When monoclinic barium calcium magnesium germanide Ba4CaMg3Ge4 [Pm, monoclinic] is calculated with DFT-LDA (remark: doubtful: it includes the strain energy of another functional's geometry), the energy of mixing from BaCaGe and BaMgGe in the Pnma structure is 3.883 meV/atom.
We ran DFT (PBEsol) on monoclinic barium calcium magnesium germanide Ba4Ca3MgGe4 [Pm, monoclinic] and found that its energy of mixing from BaCaGe and BaMgGe in the Pnma structure is 5.257 meV/atom.